Calculations on a (11$\bar{2}$0)-oriented La$_{2}$Y$_{3}$ surface (#166) (d$_{slab}$ = 5.4 Å) with hybrid DFT (HSE06) yield a density of states within about 0.2 eV of the Fermi level of 1.222 states/eV per atom. Calculations on an As substitutional on Ge ($\mathrm{As_{Ge}}$) in Ni$_{2}$Ge (#194) (1 out of 12) with DFT-PBEsol yield a substitution energy of 0.41 eV. Calculations on a Nb substitutional on Mo ($\mathrm{Nb_{Mo}}$) in W$_{2}$MoTe$_{6}$ (#187) (1 out of 4) with rVV10 yield a calculated widest gap near the Fermi level of 0.621 eV and a calculated gap between filled and empty levels of 0.000 eV. With DFT-PBEsol, we obtain for Ni$_{3}$AuC (#221) a density of states within about 0.4 eV of the Fermi level of 0.892 states/eV per atom, a spin polarisation near the Fermi level of -4.09 % and a largest spin moment on one atom of 0.076 μB. With HISS, we obtain for As substituting for S (next to 1 Mo and 2 W) in a sheet of WMoS2Te2 (1 in 12) (remark: doubtful: the run may have ended in a false, metastable or unconverged electronic or spin state) a calculated widest gap near the Fermi level of 0.823 eV and a largest spin moment on one atom of 0.505 μB. With rev-vdW-DF2, we obtain for CsMo3Te3 (P63/m) (remark: doubtful: it includes the strain energy of another functional's geometry) a formation energy of -0.47 eV/atom. With DFT (r2SCAN), we obtain for a Sb substitutional on P ($\mathrm{Sb_{P}}$) (3-fold site) in Ca$_{3}$Cu$_{2}$Zn$_{2}$P$_{4}$ (#164) (1 out of 12) a lattice constant a of 4.056 Å, a lattice constant c of 14.76 Å, a mean distance from the doped site to its 3 nearest neighbours of 2.517 Å and a change in volume per atom of 2.725 %. Calculations on the (010) surface of KLiO (Cmce) (9.5 Å film) with r2SCAN+D4 yield a surface energy of 1.04 J/m2. Calculations on a slab model of the (100) surface of SrZnAsF (approximately 8 Å thick, with P on the outermost As sites) with hybrid DFT (HSE06) yield a calculated band gap of 1.83 eV. With DFT-PBEsol, we obtain for a (001)-oriented Fe$_{6}$CoPd$_{5}$ surface (#71) (d$_{slab}$ = 11.2 Å) a mean distance to the nearest neighbour of 2.512 Å, a distance between the film's outermost nuclei of 9.441 Å and a shortest distance between two atoms of 2.383 Å. With r2SCAN+D3(BJ), we obtain for a neutral As vacancy (site 2 of 3) in Ga4AlN2As3 (R3m) (30-atom cell) a density of states within about 0.4 eV of the Fermi level of 0.148 states/eV per atom. Calculations on a (010)-oriented CuCdAlTe$_{3}$ surface (#8) (d$_{slab}$ = 4.3 Å) with hybrid DFT (HSE06) yield an ionization potential of 5.59 eV. Calculations on a (001)-oriented Nb$_{6}$Mo$_{5}$Cu surface (#71) (d$_{slab}$ = 20.2 Å) with BEEF-vdW yield a density of states within about 0.2 eV of the Fermi level of 0.835 states/eV per atom. Calculations on CaScNi$_{2}$Al$_{4}$ (#38) with HISS yield a calculated band gap of 0.00 eV. With PET-OMAD-S (machine-learned potential), we obtain for a neutral Se-on-Rh antisite (6-fold site) in Rh5PdSe8 (I-4m2) (28-atom cell, from the pure elements) a formation energy of 1.31 eV. With hybrid DFT (HSE06), we obtain for a neutral P-on-Sb antisite in Ca2Sc2Sb2P (I4/mmm) (35-atom cell) a density of states within about 0.4 eV of the Fermi level of 0.433 states/eV per atom. With DFT (r2SCAN), we obtain for a neutral O monovacancy ($\mathrm{V_{O}}$) in CaCu$_{7}$O$_{12}$ (#204) (supercell of 40 atoms) a density of states within about 0.4 eV of the Fermi level of 0.429 states/eV per atom. Calculations on an As substitutional on Se ($\mathrm{As_{Se}}$) (site 3 of 3) in Zr$_{2}$TiSe$_{3}$Te$_{3}$ (#156) (1 out of 12) with r2SCAN+D3(BJ) (remark: doubtful: the average over energy may be far from the value at the Fermi level itself, and can even change the other way) yield a density of states within about 0.4 eV of the Fermi level of 0.253 states/eV per atom. Calculations on Mg4ZrAg5 (P4/mmm) with DFT-PBEsol yield a calculated band gap of 0.00 eV. With HSE12s+SOC, we obtain for TaWB (#127) a calculated band gap of 0.00 eV. With DFT-PBEsol, we obtain for a (11$\bar{2}$0)-oriented ordered In$_{0.75}$Ga$_{0.25}$As surface (#156) (d$_{slab}$ = 10.5 Å) an electron affinity of 4.15 eV. With BEEF-vdW, we obtain for a Ge substitutional on O ($\mathrm{Ge_{O}}$) (site 3 of 4) in TaVO$_{5}$ (#62) (1 out of 20) a net spin moment of the cell of 2.001 μB. Calculations on ZnIn$_{6}$GeN$_{8}$ (#6) with PBE0 yield a calculated widest gap near the Fermi level of 1.558 eV and a calculated gap between filled and empty levels of 1.558 eV. Calculations on a (001)-oriented Ag$_{2}$CuIn$_{4}$ surface (#12) (d$_{slab}$ = 16.2 Å) with DFT (r2SCAN) yield a work function of 4.10 eV.